Simulation summary

Calculations on the etch step (*Ge)2(*SiH)SiF + HF(g) + H2O(g) → (*Ge)2SiF2 + *SiH2 + H2O(g) (HF breaking the Si-Si dimer bond, with H2O as the proton's relay; Ge in place of two of the site's Si neighbours) on Si(100)-(2×1):H with one H on each dimer atom (cell area 1.18 nm²) with transition-state theory on RPBE//r²SCAN+rVV10 (remark: r2SCAN+rVV10 missed its lab check on barriers) yield a log10 of the rate constant of crossing the barrier in s⁻¹ (from the adsorbed state, 25 °C) of -12.2.
With HSE06 ΔSCF on r²SCAN geometries, we obtain for an O atom (neighbours Ga at 1.85 Å (which has 4 O), Ga at 1.87 Å (4 O), Zn at 2.09 Å (3 O); 3.16 Å from the defect) at an O vacancy (charge 0; the missing O was bonded to 1 In, 1 Ga and 2 Zn; nearest metals Zn at 1.6 Å, Ga at 1.8 Å, Zn at 1.8 Å, In at 2.9 Å and Zn at 3.4 Å) in amorphous multicomponent oxide with In, Ga and Zn cations in a mole ratio of 2:1:2 (remark: not checked against measurements; a learned potential made the glass) a core-level O 1s binding-energy shift (relative to its element's mean in the defect-free film) of 0.11 eV.
With PBE0-D3(BJ)/SMD//B3LYP-D4, we obtain for the aqueous cleavage of the Si-N bond of Si(NH2)2F-NHSiH3 (a cluster model of silicon nitride) by water (helped by NH4⁺) (3 further explicit waters, etchant at 1 mol/L, associative path) (remark: this method missed its lab check; the change with temperature is unreliable; ωB97M-V's Si-N barriers are far below those from measured etch rates) a log10 of the Eyring rate per bond in s⁻¹ (80 °C, 1 mol/L of etchant) of 5.1.
Calculations on a single antimony solute atom on a substitutional site 4.5 Å below the (111) surface of palladium with rev-vdW-DF2 (remark: this method missed its lab check on pure metals) yield a substitution energy (Sb taken from gaseous SbH3 minus 3/2 H2, Pd returned to solid Pd) of -3.42 eV.
With r²SCAN-D4//ωB97X-D3(BJ), we obtain for gaseous Pt(PF3) (name: (trifluorophosphine)platinum) (remark: not checked against measurements) a vertical ionization energy of 9.10 eV, an adiabatic ionization energy of 8.83 eV, a vertical electron affinity of 1.20 eV, an adiabatic electron affinity of 1.42 eV and an anion vertical detachment energy of 1.59 eV.
Calculations on the reaction Ru(tmm)(CO)3 → Ru(tmm)(CO)2* + CO* (Ru(tmm)(CO)3 = tricarbonyl(trimethylenemethane)ruthenium) at a full inhibitor layer of 1,3-dimethylimidazol-2-ylidene (bound by IMe → C5H7N2* + ½ H2; 3.8 per nm²) on pristine Ru(0001) (1.57 nm² periodic slab, gas held at 10 Pa) with transition-state theory on r²SCAN+rVV10 (remark: not checked against measurements; from a constrained structure, not a true saddle; with estimated vibrations) yield a log10 of the prefactor of the reaction from the adsorbed state in s⁻¹ (250 °C) of 12.5 and a log10 of the rate constant of the reaction from the adsorbed state in s⁻¹ (250 °C) of -26.1.
Calculations on oxygen vacancy (V_O) in low-density amorphous InGaZnO₄ (ρ = 5.24 g/cm³) (S5 (168-atom structural model)) with DD-PBE0 + transition-state theory with r²SCAN prefactors (remark: a learned potential made the glass; not checked against measurements; corrected for the glass's own relaxation) yield a log10 of the defect's diffusivity in cm²/s (at 100 °C, Fermi level at the conduction band minimum, with trapping at charge 0) of -36.9, a log10 of the defect's diffusivity in cm²/s (at 200 °C, Fermi level at the conduction band minimum, with trapping at charge 0) of -29.0, a log10 of the defect's diffusivity in cm²/s (at 300 °C, Fermi level at the conduction band minimum, with trapping at charge 0) of -23.9 and a log10 of the defect's diffusivity in cm²/s (at 400 °C, Fermi level at the conduction band minimum, with trapping at charge 0) of -20.3.
With HSE06 on r²SCAN geometries, we obtain for Ga₂O₃ (C2/m) (monoclinic β-Ga₂O₃ type, a > c > b, β = 104°, under uniaxial compressive stress along [100]) (remark: not checked against measurements) an ideal compressive strength (estimated at r2SCAN's peak strain) of 10.7 GPa.